- YHIBr [No. 160]: r2SCAN+rVV10 m_e* 1.00 m_0
- quadruple perovskite Fe4Cu3EuO12: r2SCAN+U m_e* 16.00 m_0
- Be3Cd4Si3O12S [No. 218]: DFT-r2SCAN m_e* 0.45 m_0
- CuSrKH4 [No. 11]: DFT-r2SCAN m_e* 0.69 m_0
- Rb4Sb2S5 [No. 8]: r2SCAN+rVV10 m_e* 1.40 m_0
- EuNa4Si2Se6 [No. 5]: r2SCAN+rVV10 m_e* 0.67 m_0
- Au2Cs2Se3 [No. 15]: r2SCAN+rVV10 m_e* 0.97 m_0
- NbTaTh2N6 [No. 14]: DFT-r2SCAN m_e* 0.37 m_0
- NaLiSnAs2 [C2/m]: r2SCAN+rVV10 m_e* 0.09 m_0
- C9H11NO5S [No. 4]: r2SCAN+rVV10 m_e* 6.20 m_0
- thallium selenite [No. 12]: r2SCAN+rVV10 m_e* 0.60 m_0
- CaB5O7F3 [No. 36]: DFT-r2SCAN m_e* 0.64 m_0
- Al2Fr2Sb2O7 [No. 164]: DFT-r2SCAN m_e* 0.82 m_0
- V2RhAg2S6 [No. 2]: DFT-r2SCAN m_e* 3.90 m_0
- FrRuCl6 [R-3m]: r2SCAN+rVV10 m_e* 1.90 m_0
- Rb2SiS3 [No. 12]: r2SCAN+rVV10 m_e* 0.99 m_0
- AuRbCsP [No. 11]: r2SCAN+rVV10 m_e* 0.38 m_0
- C16H22Cl6F2N2Sn [No. 2]: r2SCAN+rVV10 m_e* 3.70 m_0
- cubic cesium calcium chloride: r2SCAN+rVV10 m_e* 0.73 m_0
- Sc2Te5O13 [No. 2]: r2SCAN+rVV10 m_e* 1.80 m_0
- C16H22N10O10 [No. 2]: r2SCAN+rVV10 m_e* 30.00 m_0
- C28H32N2Si2 [No. 2]: r2SCAN+rVV10 m_e* 2.00 m_0
- MgNa3Cs3Br8 [No. 166]: r2SCAN+rVV10 m_e* 0.43 m_0
- AcPm2K3Se6 [No. 12]: r2SCAN+rVV10 m_e* 0.55 m_0